Simulation summary

Formula & Space group & Method & Computed bandgap [eV] \\
\hline
monoclinic ordered Hf0.5Zr0.5SSe & #5 & GLLB-SC & 3.02 \\